First-principles data

r²SCAN gives Al2Zn (space group P-3m1) ((0001) in-plane biaxial strain of -3%) a DOS within ~0.2 eV of EF of 0.334 states/eV per atom, an average electron speed at the Fermi level of 12.89 10⁵ m/s, a strain energy per atom of 20.90 meV atom⁻¹ and an average in-plane stress (σxx + σyy)/2 (tensile > 0) of -6.555 GPa.
PBE gives B2 RuGa (space group Pm-3m) a DOS within ~0.2 eV of EF of 0.918 states/eV per atom, an average electron speed at the Fermi level of 4.712 10⁵ m/s, a Drude plasma energy ħω_p averaged over directions of 7.306 eV and an orientationally averaged ρλ figure of merit of 5.823 10⁻¹⁶ Ω m².